Computed values

[PBEsol] LiMoSO (R3m, #160), at 15 gigapascals: density of states within about 0.2 eV of the Fermi energy = 0.371 states/eV per atom, avg. Fermi velocity vF = 4.674 10⁵ m/s
[PBE] PdAuSn8 (C222, #21), shear strain of +2.25% between the [001] and [100] directions (remark: doubtful): density of states within about 0.2 eV of the Fermi energy = 0.440 states/eV per atom, strain-induced change in total energy = 0.894 meV per atom
[r²SCAN] MnP-type NiSi (Pnma, #62), +2.4% uniaxial strain parallel to [001]: density of states within about 0.2 eV of the Fermi energy = 0.284 states/eV per atom, strain-induced change in total energy = 2.447 meV per atom, uniaxial stress σ (positive in tension) = 3.007 GPa
[PBE] NbIn7 (Im-3m, #229): density of states within about 0.2 eV of the Fermi energy = 0.858 states/eV per atom
[r²SCAN] Mo6GaSb (Pm-3, #200): density of states within about 0.2 eV of the Fermi energy = 0.498 states/eV per atom
[r²SCAN] TaInAs (C2): density of states within about 0.2 eV of the Fermi energy = 0.428 states/eV per atom
[r²SCAN] TaNbMo2P4 (Amm2), +3% biaxial strain in the (001) plane, other dimensions held: density of states within about 0.2 eV of the Fermi energy = 0.504 states/eV per atom, strain-induced change in total energy = 43.28 meV per atom, half-trace of the in-plane stress tensor (compression negative) = 14.28 GPa
[SCAN] In2Pb (Fm-3m, #225), lattice parameters set to Mg2Pb values (remark: doubtful): density of states within about 0.2 eV of the Fermi energy = 0.196 states/eV per atom
[vdW-DF-cx] Ti2TaMoSi4 (Pmm2, #25): density of states within about 0.2 eV of the Fermi energy = 0.436 states/eV per atom
[PW91] LaPt5 (P6/mmm, #191), (0001) plane strained biaxially by +3%: density of states within about 0.2 eV of the Fermi energy = 0.676 states/eV per atom
[PBEsol] TiSiC2 (Pmm2, #25), lattice parameters set to PbSiC2 values: density of states within about 0.2 eV of the Fermi energy = 0.674 states/eV per atom, avg. Fermi velocity vF = 2.832 10⁵ m/s
[PW91] fcc Fe (Fm-3m, #225) (remark: not the ground state): density of states within about 0.2 eV of the Fermi energy = 1.790 states/eV per atom, avg. Fermi velocity vF = 3.479 10⁵ m/s, maximum atom-resolved spin moment = 0.000 Bohr magnetons [experiment: ordered moment = 0.7 μB (γ (fcc), for Fe, approximate, metastable γ-Fe at low temperature)]
[PBEsol] CeAlGe (I4_1md, #109), -3% uniaxial strain parallel to [100]: density of states within about 0.2 eV of the Fermi energy = 2.118 states/eV per atom, spin polarization near EF = 74.57 %, maximum atom-resolved spin moment = 0.669 Bohr magnetons, strain-induced change in total energy = 5.038 meV per atom, uniaxial stress σ (positive in tension) = -2.505 GPa
[PBE] Ti2Nb5 (C2/m, #12), (001) plane strained biaxially by -1%: density of states within about 0.2 eV of the Fermi energy = 1.555 states/eV per atom, strain-induced change in total energy = 2.148 meV per atom, half-trace of the in-plane stress tensor (compression negative) = -1.993 GPa
[revTPSS] HfTa2Nb2N5 (I4mm, #107), ε_biax = +1.6% in the (001) plane, all other strains zero (remark: doubtful): density of states within about 0.2 eV of the Fermi energy = 0.380 states/eV per atom
[PBE] LuNbS4 (I-4m2, #119), at 3 gigapascals: density of states within about 0.2 eV of the Fermi energy = 0.155 states/eV per atom